Calculated properties

With GGA-PBEsol, we obtain for the (010) surface plane of Zn2NCl (#33) (7.3 Å film) a γ_surf of 0.76 J m-2.

Calculations on ordered Ge0.5Si2.5PN3 (#6) with PET-OMat-S (machine-learned potential) yield a bulk modulus K of 146 GPa.

With HSE, we obtain for the (11-20) surface plane of LiSbO3 (lithium metaantimonate) (#148) (7.8 Å film) an ionization energy of 8.53 eV.

With GGA-PBE, we obtain for a film with its surfaces parallel to the (11-20) planes of ordered Ga0.5Al0.5As (about 10 Å thick ({110} on the underlying cubic axes), with P for the outermost As) an ionization energy of 5.27 eV.

With GGA-PBE, we obtain for the (100) surface plane of PtNiGeSi (#4) (14.6 Å film) an average nearest-neighbor distance ⟨d_NN⟩ of 2.413 angstrom, a film thickness (nucleus to nucleus) of 13.18 angstrom and a minimum nearest-neighbour distance of 2.357 angstrom.

With HSE03, we obtain for the (11-20) surface plane of ordered Cd0.5Hg0.5S0.5Se0.5 (#160) (8.5 Å film) an ionization energy of 6.05 eV.

With PET-MAD-S 1.6 (machine-learned potential), we obtain for Si at the Sb position in ordered CaInSb0.25As0.75 (#160) (1 in 4) a substitution energy E_sub of 1.35 eV.

Calculations on Co substituting for Si (site 4 of 5) in SnSi13 (R3) (1 in 26) with r²SCAN yield a substitution energy E_sub of 1.87 eV.